Simulation summary

At the DFT-HSE06 level, Si on Hf's site next to Si on Hf's site in HfZrO4 [Pc] (polar orthorhombic phase, Hf and Zr in alternate (001) planes, charge +1, spin 1/2, about C1 symmetry, nucleus: Zr with 7 O at 2.09 to 2.29 Å, 3.7 Å from the atom with the most spin) (remark: a lower, rearranged state exists) shows a ⁹¹Zr nuclear quadrupole coupling constant (NQCC) of 33.0 MHz, a ηQ of 0.87, a site spin magnetisation (Voronoi-cell integration) of 0.000 electrons, a local s-channel spin population (PAW-sphere projection) of -0.001 electrons and an atomic d spin population ρd (PAW sphere) of -0.001 electrons.
According to PBEsol on HSE06 geometries, an aluminum-for-silicon substitution neighboring a phosphorus-for-silicon substitution in ZrSiO₄ [I4₁/amd] (charge +1, spin 1/2, about Cs symmetry, nucleus: Zr with 8 O at 2.07 to 2.30 Å, 2.23 Å from the atom with the most spin) has a ⁹¹Zr nuclear quadrupole coupling constant (NQCC) of 11.3 MHz and a site spin magnetisation (Voronoi-cell integration) of -0.009 electrons.
According to DD-PBE0 on HSE06 geometries, a chlorine-for-oxygen substitution neighboring a gallium-for-zirconium substitution in m-ZrO₂ (charge +1, spin 1/2, on the O site with 3 Zr at a mean 2.09 Å, about C1 symmetry, nucleus: Zr with 7 O at 2.06 to 2.37 Å, 2.11 Å from the atom with the most spin) (remark: this charge is never the stable one) has a ⁹¹Zr nuclear quadrupole coupling constant (NQCC) of -33.6 MHz and a site spin magnetisation (Voronoi-cell integration) of -0.006 electrons.
At the DD-PBE0 on HSE06 geometries level, a zirconium-for-hafnium substitution neighboring a zirconium-for-hafnium substitution in m-HfO₂ (charge -1, spin 1/2, about C1 symmetry, nucleus: Zr with 7 O at 2.09 to 2.30 Å, part of the defect and with the most spin) (remark: not checked against measurements) shows a ⁹¹Zr nuclear quadrupole coupling constant (NQCC) of -18.1 MHz.
At the r2SCAN on HSE06 geometries level, a magnesium-for-aluminum substitution neighboring a zirconium-for-aluminum substitution in AlN (charge -1, spin 1/2, about Cs symmetry, nucleus: Zr with 5 N at 1.99 to 2.73 Å, part of the defect and with the most spin) (remark: not checked against measurements) shows a ⁹¹Zr nuclear quadrupole coupling constant (NQCC) of -25.3 MHz.
According to DFT-HSE06, a fluorine-for-oxygen substitution neighboring a zirconium-for-aluminum substitution in sapphire (Al₂O₃) (charge -1, spin 1/2, about C1 symmetry, nucleus: Zr with 5 O at 2.06 to 2.37 Å and 1 F at 2.11 Å, part of the defect and with the most spin) (remark: not checked against measurements) has a ⁹¹Zr nuclear quadrupole coupling constant (NQCC) of -25.9 MHz and a ηQ of 0.54.